First-principles data

At the HSE level, the (110) surface of Ga2VMoO6 (C2/c) (ending in O over V, from the bulk band edges) shows an electron affinity of 3.48 eV.
According to HSE, an yttrium-site vacancy (VY) in Sc₃YO₆ (Ia-3) has a transition level above valence band (-2/-3) of 1.54 eV and a transition level below conduction band (-2/-3) of 3.89 eV.